wurtzite AlN, substitutional beryllium on the aluminum site adjacent to substitutional yttrium on the aluminum site, charge 0, spin 1/2, about C1 symmetry, nucleus: Al with 4 N at 1.88 to 1.90 Å, 4.37 Å from the atom with the most spin
functional: r2SCAN on HSE06 geometries
quadrupole coupling constant CQ(²⁷Al): -1.49 MHz
integrated spin magnetization in the atom's Voronoi volume: 0.015 electrons

alpha-Al2O3, substitutional technetium on the aluminum site, charge -1, spin 1/2, about C3 symmetry, nucleus: Al with 6 O at 1.84 to 2.02 Å, 2.76 Å from the atom with the most spin, mean of 3 alike
functional: r2SCAN on HSE06 geometries
quadrupole coupling constant CQ(²⁷Al): -1.39 MHz
integrated spin magnetization in the atom's Voronoi volume: 0.001 electrons